DFT results

LAK on r2SCAN geometries run on a-InGaO (In:Ga = 1:5), H atom (neighbours Ga at 1.65 Å (which has 4 O), Ga at 2.05 Å (5 O); nearest O at 2.52 and 2.62 Å) at an O vacancy holding one H (charge 0; as H on metal; the missing O was bonded to 3 Ga; nearest metals Ga at 1.8 Å, Ga at 2.0 Å, Ga at 2.7 Å, Ga at 3.1 Å and Ga at 3.4 Å) (remark: not checked against measurements; a learned potential made the glass; this form is never the stable one in HSE06) finished: ¹H Fermi contact hyperfine coupling = 6.6 MHz, A_min(¹H) (hyperfine principal value of smallest magnitude) = 5.5 MHz, ¹H A-tensor principal value (middle by absolute value) = 5.9 MHz, ¹H HFCC (largest-magnitude principal component) = 8.3 MHz